Calculated properties

RaMgF4 in Cmc21 by r2SCAN shifted to the HSE06 gap -> refractive index n along [100] at λ = 589 nm 1.52, index of refraction along b at a wavelength of 589 nm 1.51, n (E ∥ c, λ = 589 nm) 1.52
Ru2SnP in Pmmn by r²SCAN -> maximum ρλ over the transport axes 20.2 ×10⁻¹⁶ Ω m²
Mg2GaNbN4 in Pmn21 by r²SCAN -> incompressibility 147 GPa
C6H18FeHgN4S5Sb2 in P-1 by r2SCAN+rVV10 -> effective mass of electrons at an angle of 6° to [1−10] 26 mₑ
Nb2V3W6 in C2/m by r²SCAN -> per-atom electron population of the occupied Nb(4d) states 4.4, normalized first moment of the occupied Nb 4d projected density of states about EF -2.03 eV, per-atom electron population of the occupied V(3d) states 3.9, normalized first moment of the occupied V 3d projected density of states about EF -1.50 eV, per-atom electron population of the occupied W(5d) states 5.0, normalized first moment of the occupied W 5d projected density of states about EF -2.49 eV
LiCaPuF8 in C2 by r2SCAN+U -> average net Bader charge per Li atom 0.93 e, average net Bader charge per Ca atom 1.71 e, average net Bader charge per Pu atom 3.02 e, average net Bader charge per F atom -0.71 e
Pd2InBi in P4/mmm by HSE06 -> computed band gap with SOC 0.00 eV
SrNi6Al12 in R-3m by r²SCAN -> average net Bader charge per Sr atom 1.35 e, average net Bader charge per Ni atom -3.07 e, average net Bader charge per Al atom 1.42 e
Zn4ZrTiO8 in C2/m by r²SCAN -> Ti quadrupolar coupling constant CQ (absolute value) 17.8 MHz, highest-frequency Ti NQR line 3.79 MHz
KCaCrF6 in P-31c by r2SCAN+U -> mean atoms-in-molecules (AIM) basin volume for K 20.7 Å³, mean atoms-in-molecules (AIM) basin volume for Ca 12.2 Å³, mean atoms-in-molecules (AIM) basin volume for Cr 7.5 Å³, mean atoms-in-molecules (AIM) basin volume for F 17.2 Å³
BaIr4S8 in C2/m by r²SCAN -> incompressibility 118 GPa
CaYPd4In2 in P-6m2 by r²SCAN -> imaginary part of the interband dielectric function at 0.5 eV 92, imaginary part of the interband dielectric function at 0.75 eV 35, imaginary part of the interband dielectric function at 1 eV 15, imaginary part of the interband dielectric function at 1.25 eV 10, imaginary part of the interband dielectric function at 1.5 eV 11, imaginary part of the interband dielectric function at 2 eV 7.7
LaNiIn3 in I4mm by r²SCAN -> Ni quadrupolar coupling constant CQ (absolute value) 1.42 MHz, highest-frequency Ni NQR line 0.712 MHz
TaPd8 in I4/mmm by r²SCAN -> imaginary part of the interband dielectric function at 3 eV 20, imaginary part of the interband dielectric function at 5 eV 6.0
Y2MnGe3 in Pmm2 by r²SCAN -> volume per atom 20.9 A^3/atom
HgTiVI6 in P312 by r2SCAN+U+rVV10 -> ΔHf -0.59 eV/atom